First-principles data

crystal & system & method & remark & r$_{min}$(Mo–C) measured from the solute [Å] & r$_{min}$(Mo–Cu) measured from the solute [Å] & r$_{min}$(Mo–Si) measured from the solute [Å] & Bader charge of the Mo solute [e] & local magnetic moment of the Mo solute from Hirshfeld analysis [μ_B] & atomic volume of the Mo solute (Voronoi) [Å3] \\
\hline
Mo at the coincidence interface of Cu(111) with Si-terminated 3C-SiC(111) & most stable site, one solute atom per 0.72 nm², matched at 13:9 surface cells, rotated by 13.9°, SiC strained by -1.4% and -1.4% & r2SCAN & an idealized interface, with no sites tried inside the SiC & 2.46 & 2.56 & 2.57 & 0.52 & 0.00 & 12.7 \\